Calculated properties

formula; space group; case; functional; remark; result
YHfPt₄Si₂; P6̄m2, no. 187; keeping the YHfPt₄Ga₂ lattice; r²SCAN; -; "mean distance to the closest neighbouring atom 2.662 angstrom; Si-site bond length averaged over the 6 nearest neighbours 2.588 angstrom"
Li₂SnF₆; P3̄1m, no. 162; -; r2SCAN+D3(BJ)-ATM; without LO-TO splitting; highest Γ-point phonon frequency 576 cm^-1
PbMg4Te3Se2; C2/m; -; PBEsol+D3(BJ); doubtful: it includes the strain energy of another functional's geometry; formation energy from the elements -0.8 eV atom⁻¹
Pt₄AgTi₅; Pmmm, no. 47; -; HSE; -; formation energy from the elements -0.7 eV atom⁻¹
NaRhSSe; R3m, no. 160; -; DFT-LDA; -; formation energy from the elements -0.8 eV atom⁻¹
Sr3GaO; Pm-3m; -; GGA-PBEsol; -; formation energy from the elements -1.3 eV atom⁻¹
TiNi₅P; P4/mmm, no. 123; -; GGA-PBEsol; without LO-TO splitting; highest Γ-point phonon frequency 396 cm^-1
CdAs2; I4122; -; HSE; without LO-TO splitting; highest Γ-point phonon frequency 265 cm^-1
Cr₂Ir; Cmcm, no. 63; -; BEEF-vdW; -; mean density of states in a window of roughly ±0.2 eV centred on EF 1.249 states/eV per atom
Mg2CdSe3; Cc; -; GGA-PBEsol; -; average distance d_avg from Cd to the 4 nearest atoms 2.634 angstrom
Ti₃Rh₂Pd; P4/mmm, no. 123; -; r²SCAN; -; net magnetic moment μ 0.3 μ_B/atom
Au₄Si; I4̄2m, no. 121; [110] axis strained uniaxially by -4.5%; DFT-LDA; doubtful; strain-induced change in total energy 9.018 meV per atom
MnCo2Sn4; R-3m; -; DFT-LDA; -; mean density of states in a window of roughly ±0.2 eV centred on EF 0.424 states/eV per atom
Sc₆InAlN₈; R3m, no. 160; -; RS-DDH; -; calculated VBM–CBM gap 1.2 eV
HfGeO₄; P4̄2₁m, no. 113; -; HLE17; -; calculated Eg (direct) 3.036 eV
MnCo₂Ga₃; P4/mmm, no. 123; -; HSE; doubtful: the cell isn't fully relaxed; volume 13 A^3/atom